Formula	Space group	Case	Functional	Remark	Hole effective mass mh* harmonically averaged over directions [m_0]
Sn3N4	I-43d	-	optB86b-vdW	doubtful: the gap is so narrow that the bands may be inverted	1.799
K4ZnAs2	R-3m	-	LDA	doubtful	2.167
TiPt2S2Se4	-	sheet	GGA-PBEsol	-	0.337
H12CrAs4Cl2I	C2/m	-	GGA-PBEsol	doubtful	4.121
Cs2LiLaF6	Fm-3m	-	GGA-PBEsol	doubtful	3.118
GaSc5N6	Amm2	-	r²SCAN	-	0.382
Sr2ZrTiO6	P4/mmm	-	GGA-PBE	doubtful	1.397
AlNbC2	P6_3mc	-	WC	-	0.718